1. ordered Mg0.25Cd0.75Te (Cm), (010)-plane biaxial strain: +2.4%: PET-OMat-S (machine-learned potential) total energy per atom referenced to zero strain 6.938 meV per atom, average in-plane normal stress (+ tensile, − compressive) 1.295 GPa
2. TiCu (C2/m): GGA-PBE theoretical band-gap energy 0.00 eV